Computed values

1. gas-phase reaction SO2Cl2 → SO2Cl + Cl: a collision-limit estimate on CCSD(T)//PBE0-D3(BJ) (remark: not checked against measurements) upper-limit estimate of log10(k∞ / s⁻¹) at T = 200 °C -9.3, upper-limit estimate of log10(k∞ / s⁻¹) at T = 300 °C -4.6, upper-limit estimate of log10(k∞ / s⁻¹) at T = 400 °C -1.3
2. gas-phase reaction WMe5 → WMe4 + Me: a collision-limit estimate on PBE0-D3(BJ) (remark: not checked against measurements) upper-limit estimate of log10(k∞ / s⁻¹) at T = 200 °C -0.3, upper-limit estimate of log10(k∞ / s⁻¹) at T = 300 °C 2.9, upper-limit estimate of log10(k∞ / s⁻¹) at T = 400 °C 5.2
3. gas-phase reaction [ZnMe(NEtMe)]2 → 2 ZnMe(NEtMe): a collision-limit estimate on CCSD(T)//PBE0-D3(BJ) (remark: not checked against measurements) upper-limit estimate of log10(k∞ / s⁻¹) at T = 200 °C 3.1, upper-limit estimate of log10(k∞ / s⁻¹) at T = 300 °C 6.0, upper-limit estimate of log10(k∞ / s⁻¹) at T = 400 °C 8.0
4. gas-phase reaction NbI5 → NbI4 + I: a collision-limit estimate on CCSD(T)//PBE0-D3(BJ) (remark: not checked against measurements) upper-limit estimate of log10(k∞ / s⁻¹) at T = 200 °C 2.5, upper-limit estimate of log10(k∞ / s⁻¹) at T = 300 °C 5.0, upper-limit estimate of log10(k∞ / s⁻¹) at T = 400 °C 6.8
5. gas-phase reaction SnCl3(NSi2H6) → SnCl3 + NSi2H6, NSi2H6: disilylamido: a collision-limit estimate on PBE0-D3(BJ) (remark: not checked against measurements) upper-limit estimate of log10(k∞ / s⁻¹) at T = 200 °C -14.3, upper-limit estimate of log10(k∞ / s⁻¹) at T = 300 °C -8.3, upper-limit estimate of log10(k∞ / s⁻¹) at T = 400 °C -4.2
6. gas-phase reaction Cr(dmp)3 → Cr(dmp)2 + dmp, dmp: 3-dimethylaminopropyl: a collision-limit estimate on ωB97M(2)//PBE0-D3(BJ) (remark: not checked against measurements) upper-limit estimate of log10(k∞ / s⁻¹) at T = 200 °C 3.5, upper-limit estimate of log10(k∞ / s⁻¹) at T = 300 °C 6.8, upper-limit estimate of log10(k∞ / s⁻¹) at T = 400 °C 9.0
7. the gas-phase reaction MoCl2(NH2)3 → MoCl2(NH2)2 + NH2: a collision-limit estimate on r2SCAN-D4//PBE0-D3(BJ) (remark: not checked against measurements) upper-limit estimate of log10(k∞ / s⁻¹) at T = 200 °C -10.0, upper-limit estimate of log10(k∞ / s⁻¹) at T = 300 °C -4.8, upper-limit estimate of log10(k∞ / s⁻¹) at T = 400 °C -1.2
8. gas-phase reaction TiCp(OtBu)3 → TiCp(OtBu)2 + OtBu: a collision-limit estimate on ωB97M-V//PBE0-D3(BJ) (remark: not checked against measurements) upper-limit estimate of log10(k∞ / s⁻¹) at T = 200 °C -16.7, upper-limit estimate of log10(k∞ / s⁻¹) at T = 300 °C -10.2, upper-limit estimate of log10(k∞ / s⁻¹) at T = 400 °C -5.6
9. gas-phase reaction Ca(OMe)2 → Ca(OMe) + OMe: a collision-limit estimate on ωB97M(2)//PBE0-D3(BJ) (remark: not checked against measurements) upper-limit estimate of log10(k∞ / s⁻¹) at T = 200 °C -25.4, upper-limit estimate of log10(k∞ / s⁻¹) at T = 300 °C -17.8, upper-limit estimate of log10(k∞ / s⁻¹) at T = 400 °C -12.5
10. gas-phase reaction [AlCl2(SH)]2 → 2 AlCl2(SH): a collision-limit estimate on ωB97M-V//PBE0-D3(BJ) (remark: not checked against measurements) upper-limit estimate of log10(k∞ / s⁻¹) at T = 200 °C 1.8, upper-limit estimate of log10(k∞ / s⁻¹) at T = 300 °C 5.1, upper-limit estimate of log10(k∞ / s⁻¹) at T = 400 °C 7.4
11. the gas-phase reaction GeMe3(NHEt) → GeMe3 + NHEt: a collision-limit estimate on PBE0-D3(BJ) (remark: not checked against measurements) upper-limit estimate of log10(k∞ / s⁻¹) at T = 200 °C -16.9, upper-limit estimate of log10(k∞ / s⁻¹) at T = 300 °C -10.6, upper-limit estimate of log10(k∞ / s⁻¹) at T = 400 °C -6.2
12. gas-phase reaction Mg(iPr-fmd)2 → Mg(iPr-fmd) + iPr-fmd, iPr-fmd: N,N'-diisopropylformamidinato: a collision-limit estimate on ωB97M-V//PBE0-D3(BJ) (remark: not checked against measurements) upper-limit estimate of log10(k∞ / s⁻¹) at T = 200 °C -28.8, upper-limit estimate of log10(k∞ / s⁻¹) at T = 300 °C -20.0, upper-limit estimate of log10(k∞ / s⁻¹) at T = 400 °C -13.8
13. the gas-phase reaction YCp2(NEt2) → YCp2 + NEt2: a collision-limit estimate on ωB97M-V//PBE0-D3(BJ) (remark: not checked against measurements) upper-limit estimate of log10(k∞ / s⁻¹) at T = 200 °C -19.1, upper-limit estimate of log10(k∞ / s⁻¹) at T = 300 °C -12.3, upper-limit estimate of log10(k∞ / s⁻¹) at T = 400 °C -7.5
14. gas-phase reaction AsH2Br → AsH2 + Br: a collision-limit estimate on ωB97M-V//PBE0-D3(BJ) (remark: not checked against measurements) upper-limit estimate of log10(k∞ / s⁻¹) at T = 200 °C -11.0, upper-limit estimate of log10(k∞ / s⁻¹) at T = 300 °C -6.3, upper-limit estimate of log10(k∞ / s⁻¹) at T = 400 °C -3.0
15. gas-phase reaction YCl2Br → YCl2 + Br: a collision-limit estimate on CCSD(T)//PBE0-D3(BJ) (remark: not checked against measurements) upper-limit estimate of log10(k∞ / s⁻¹) at T = 200 °C -33.3, upper-limit estimate of log10(k∞ / s⁻¹) at T = 300 °C -24.6, upper-limit estimate of log10(k∞ / s⁻¹) at T = 400 °C -18.5
16. the gas-phase reaction Co(dmap)3 → Co(dmap)2 + dmap, dmap: 1-dimethylamino-2-propoxo: a collision-limit estimate on ωB97M(2)//PBE0-D3(BJ) (remark: not checked against measurements; a ground state's spin is unsure) upper-limit estimate of log10(k∞ / s⁻¹) at T = 200 °C 3.0, upper-limit estimate of log10(k∞ / s⁻¹) at T = 300 °C 6.2, upper-limit estimate of log10(k∞ / s⁻¹) at T = 400 °C 8.4